## Y₆Rh₅Pd [Cmmm, no. 65], neutral vacancy on the Y sublattice (V_Y) (next to 2 Pd and 6 Rh), 36-atom host supercell, chemical potentials taken from the elemental phases
DFT (r2SCAN) results
formation energy: 3.1 eV

## Rb₃NaW₂O₈ [P3̄m1, no. 164], As at the O position (As_O) (2-fold site), substitution level 1/16
DFT-PBEsol results
remark: doubtful: the cell's symmetry or starting geometry may have kept it from a lower structure
substitutional energy: 5.4 eV

## Ir3ZnGa2 [P4/mmm], Cd substituting for Zn, 1 in 4
PET-OMat-S (machine-learned potential) results
substitutional energy: 1.1 eV

## Sc2MnGe2 [P4/mbm], Cu substituting for Mn, 1 in 6
DFT-PBEsol results
remark: not the ground state
electronic density of states near the Fermi level (within about 0.4 eV): 0.744 states/eV per atom
spin polarization near the Fermi level: -27.03 %
total spin moment ms of the cell: 12.18 μB
largest local spin magnetic moment μ_spin: 2.958 μB